[SCAN+rVV10] cubic Cu₃AsS₄ in P4̄3m: density of states within about 0.4 eV of the Fermi level = 0.359 states/eV per atom
[r2SCAN] cubic Zn₄MnZr in F4̄3m: elastic constant C44 = 64.41 GPa, largest spin moment on one atom = 3.423 μB, orbital moment of the most magnetic element = 0.010 μB, Poisson's ratio (Hill average) = 0.236, longitudinal speed of sound in a polycrystal = 4.924 km/s, transverse speed of sound in a polycrystal = 2.896 km/s
[r2SCAN] monoclinic Ti₆C₃N₂ in C2/m: mean distance from C to its 6 nearest neighbours = 2.131 Å
[r2SCAN] Pd₈Nb, thin (100)-oriented layer, around 8 Å thick, {110} surface in the parent cubic setting, substitutional Ni on the outermost Pd sites: density of states within about 0.2 eV of the Fermi level = 0.591 states/eV per atom, spin polarisation near the Fermi level = -25.98 %, largest spin moment on one atom = 1.187 μB